Compound, Case, Method, Remark, Result
CH3C(C)CHC(C)C* dissociation into CH3C(C)CHCC* and C* on Ru(0001), -, harmonic transition-state theory on RPBE//rev-vdW-DF2, -, "log10 of the forward rate constant in s⁻¹ (200 °C) 3.6; log10 of the forward rate constant in s⁻¹ (300 °C) 5.4; log10 of the forward rate constant in s⁻¹ (400 °C) 6.6; log10 of the backward rate constant in s⁻¹ (300 °C, per site at unit coverages) 2.1"
reaction Mo(N(CH3)2)4* + O* → Mo(CH3NCH2)(N(CH3)2)3* + OH* on Mo(321), -, harmonic transition-state theory on r2SCAN+rVV10//rev-vdW-DF2, the same calculation in rev-vdW-DF2 missed its lab check on barriers, "log10 of the forward rate constant in s⁻¹ (200 °C, per site at unit coverages) 3.0; log10 of the forward rate constant in s⁻¹ (300 °C, per site at unit coverages) 4.9; log10 of the forward rate constant in s⁻¹ (400 °C, per site at unit coverages) 6.2; log10 of the backward rate constant in s⁻¹ (300 °C, per site at unit coverages) 3.8"
PF3* dissociation to PF2* + F* at the (111) surface of rhodium, -, harmonic transition-state theory on optB88-vdW//rev-vdW-DF2, the same calculation in rev-vdW-DF2 missed its lab check on barriers, "log10 of the forward rate constant in s⁻¹ (200 °C) 2.2; log10 of the forward rate constant in s⁻¹ (300 °C) 4.1; log10 of the forward rate constant in s⁻¹ (400 °C) 5.4; log10 of the backward rate constant in s⁻¹ (300 °C, per site at unit coverages) 7.6; log10 of the reaction probability per collision from the gas (300 °C) 0.0"
reaction CCO* → CO* + C* on Ir(111) precovered with 3.9 CO per nm², surface cell area 1.03 nm², harmonic transition-state theory on rev-vdW-DF2, this method missed its lab check on clean surfaces' barriers, "log10 of the forward rate constant in s⁻¹ (200 °C) 6.0; log10 of the forward rate constant in s⁻¹ (300 °C) 7.2; log10 of the forward rate constant in s⁻¹ (400 °C) 8.0; log10 of the backward rate constant in s⁻¹ (300 °C, per site at unit coverages) 2.6"